Calculated properties

| crystal | case | method | ionization potential [eV] |
|---|---|---|---|
| anticotunnite Na2S (001) surface | 8.3 Å thick | DFT-PBEsol | 3.80 |